{"compound": "H-covered Ge(110) with one adatom bound to each topmost Ge", "system": "etch step (*Ge)(*GeH)2Ge(OCH3) + H2O(g) → (*Ge)(*GeH)Ge(OCH3)(OH) + *GeH2 (H2O breaking the Ge-Ge chain bond), A_cell = 1.36 nm²", "method": "r2SCAN+rVV10", "new Ge-O bond length in the product [angstrom]": 1.81, "new Ge-H bond length in the product [angstrom]": 1.53}